At the transition-state theory on r2SCAN+rVV10 level, the reaction O-H* + HfCl4 → O-HfCl3* + HCl at a full inhibitor layer of phenol (bound by phenol + OH* → C6H5O* + H2O; 4.1 per nm²), less one molecule per cell, on amorphous SiO$_2$ with 4.1 OH/nm² (supercell area 1.45 nm², p$_{gas}$ = 10 Pa) (remark: not checked against measurements; one patch of a glass that a learned potential made; the slab has a lower form; with estimated vibrations) shows a log₁₀ of the net reaction rate per surface site (s⁻¹) at 150 °C, side reactions ignored of -8.4, a log₁₀ of the net reaction rate per surface site (s⁻¹) at 250 °C, side reactions ignored of -7.1 and a log₁₀ of the net reaction rate per surface site (s⁻¹) at 350 °C, side reactions ignored of -6.1.
At the transition-state theory on HSE06-D3(BJ)//r2SCAN+rVV10 level, the reaction F* + Hf(MeCp)2Me(OMe) → OMe* + Hf(MeCp)2MeF (Hf(MeCp)2Me(OMe) = methoxo(methyl)bis(methylcyclopentadienyl)hafnium) on non-crystalline HfO$_2$ with an areal fluorine density of 6.7 atoms nm⁻² (supercell area 1.19 nm², p$_{gas}$ = 10 Pa) (remark: r2SCAN+rVV10 missed its lab check on sticking probabilities; one patch of a glass that a learned potential made; the saddle may be that of another motion; the slab has a lower form) shows a log₁₀ of the net reaction rate per surface site (s⁻¹) at 150 °C, side reactions ignored of -1.5, a log₁₀ of the net reaction rate per surface site (s⁻¹) at 250 °C, side reactions ignored of 2.3, a log₁₀ of the net reaction rate per surface site (s⁻¹) at 350 °C, side reactions ignored of 3.7 and a log₁₀ of the net reaction rate per surface site (s⁻¹) at 450 °C, side reactions ignored of 3.1.
According to transition-state theory on optB88-vdW//r2SCAN+rVV10, the reaction Mo(cht)(CO)3 → C10H7MoO3* + H* (by C-H scission, on the surface's metal atoms; Mo(cht)(CO)3 = tricarbonyl(cycloheptatriene)molybdenum) at a full inhibitor layer of bis(dimethylamino)dimethylsilane (bound by SiMe2(NMe2)2 → SiC4H12N* + C2H6N*; 1.1 per nm²), less one molecule per cell, on bare (100) face of TiN (supercell area 1.78 nm², p$_{gas}$ = 10 Pa) (remark: not checked against measurements; with estimated vibrations) has a log10 of the rate constant from the adsorbed state in s⁻¹ at 250 °C of -0.1.
According to r2SCAN+rVV10, the reaction Ru(C6H6)(chd) → Ru(C6H6)* + chd (Ru(C6H6)(chd) = (benzene)(1,3-cyclohexadiene)ruthenium) on β-Si$_3$N$_4$(0001) surface terminated with 6.0 OH nm⁻² and 6.0 NH nm⁻² (slab cell with a surface area of 1.50 nm²) (remark: this method missed its lab check on barriers; a higher saddle may lie on the way; a lower path may exist; a structure isn't fully relaxed; the saddle covers only part of the step; the saddle may be that of another motion; the slab has a lower form) has an activation barrier from the adsorbed state of 3.72 eV and a TS energy relative to separated reactants of 2.95 eV.